Cr₂HfZr₂S₈ [No. 12] by PET-OMat-S (machine-learned potential) (remark: without LO-TO splitting) -> top zone-centre optical mode 347 cm-1
MnRhTe [No. 216] by DFT (r2SCAN) (remark: without LO-TO splitting) -> top zone-centre optical mode 196 cm-1
Na₃Mg₄Y [No. 123] by DFT-PBEsol (remark: without LO-TO splitting) -> top zone-centre optical mode 194 cm-1
ordered Ba₀.₅Sr₀.₅Zn [No. 160] by WC (remark: without LO-TO splitting) -> top zone-centre optical mode 178 cm-1
ordered Zn₀.₅Cd₀.₅S₂ [No. 14] by DFT-PBEsol (remark: without LO-TO splitting) -> top zone-centre optical mode 486 cm-1
In₂WBr₆ [No. 225] by DFT-PBEsol (remark: without LO-TO splitting) -> top zone-centre optical mode 226 cm-1
CdAl₂B₆ [No. 191] by PET-OMAD-S (machine-learned potential) (remark: without LO-TO splitting) -> top zone-centre optical mode 941 cm-1
Mg₃CuO₄ [No. 166] by MACE-MPA-0 (machine-learned potential) (remark: without LO-TO splitting) -> top zone-centre optical mode 614 cm-1
C7H10N2O2 [P-1], at 2 GPa by r2SCAN+D3(BJ) (remark: without LO-TO splitting) -> top zone-centre optical mode 3248 cm-1
Tl₃SbF₆ [No. 146] by SevenNet-l3i5 (machine-learned potential) (remark: without LO-TO splitting) -> top zone-centre optical mode 471 cm-1
YLiGa [C2/m] by DFT-PBEsol (remark: without LO-TO splitting) -> top zone-centre optical mode 394 cm-1
MnPd8 [I4/mmm] by PET-OMat-S (machine-learned potential) (remark: without LO-TO splitting) -> top zone-centre optical mode 192 cm-1